Calculated properties

Q: What does PBEsol give for RbNaOsO₄ in I4̄, tetragonal?
A: The static permittivity is 4.9.